First-principles data

PET-OMat-S (machine-learned potential) gives Mg2Mn5STe6 [R3m] (remark: not the ground state; without LO-TO splitting) a highest-frequency Γ mode without LO–TO splitting of 338 cm^-1.
PBEsol predicts that Ba2O4Sn [Pbam] (on the lattice of Ba2PtO4) (remark: without LO-TO splitting) has a highest-frequency Γ mode without LO–TO splitting of 588 cm^-1.
HSE06 gives B2 LiPd (+1% biaxial strain in the (111) plane) (remark: without LO-TO splitting) a highest-frequency Γ mode without LO–TO splitting of 370 cm^-1.
PBEsol predicts that ordered Na0.5Li0.5MgI3 [Cm] (remark: without LO-TO splitting) has a highest-frequency Γ mode without LO–TO splitting of 285 cm^-1.
Stillinger-Weber (force field) gives Zn3TeS2 [I212121] (remark: without LO-TO splitting) a highest-frequency Γ mode without LO–TO splitting of 473 cm^-1.
HSE06 predicts that C3In2N6 [C2/m] (remark: without LO-TO splitting) has a highest-frequency Γ mode without LO–TO splitting of 2172 cm^-1.
HSE06 predicts that ordered Rb0.5Li0.5I [Cmcm] (remark: without LO-TO splitting) has a highest-frequency Γ mode without LO–TO splitting of 304 cm^-1.
r²SCAN gives LiPSr [P-6m2] (+2.4% biaxial strain in the (11-20) plane) (remark: without LO-TO splitting) a highest-frequency Γ mode without LO–TO splitting of 420 cm^-1.
r²SCAN gives antiperovskite Mn3PtN [Pm-3m] (remark: not the ground state; without LO-TO splitting) a highest-frequency Γ mode without LO–TO splitting of 599 cm^-1.
r²SCAN gives Hf4PdAg [Cmmm] (remark: without LO-TO splitting) a highest-frequency Γ mode without LO–TO splitting of 168 cm^-1.
HSE06 predicts that AgPd5S [P4/mmm] (remark: without LO-TO splitting) has a highest-frequency Γ mode without LO–TO splitting of 271 cm^-1.
HSE06 gives RhPt3 [Pm-3m] (remark: without LO-TO splitting) a highest-frequency Γ mode without LO–TO splitting of 208 cm^-1.